Simulation summary

AuCu2 (P63/mmc), neutral C interstitial, 36-atom cell by DFT (r2SCAN) -> largest shift of a host atom 0.601 Å
tetragonal Pt8Ge(001) surface (I4/mmm, tetragonal), thickness t = 5.9 Å by DFT (r2SCAN) -> mean distance to the nearest neighbour 2.705 Å, distance between the film's outermost nuclei 3.969 Å, shortest distance between two atoms 2.644 Å